one Ga atom filling a single Co vacancy 1.9 Å beneath the Co/Si-terminated (110) facet of CoSi2
functional: rev-vdW-DF2
remark: metastable, as a structure with a displaced host atom lies lower
height h of Ga above the top atoms of the bare surface: -1.77 Å
Δr(Ga) relative to the lattice site: 0.16 Å
Ga–Si nearest-neighbour distance: 2.51 Å
Bader charge of the gallium atom: -0.32 e
largest atomic displacement in the host lattice: 0.41 Å